## Zn(10-10)–1L-phosphorene interface
r2SCAN+rVV10 results
change in vacuum level upon adsorption of the 2D material: 0.0716 eV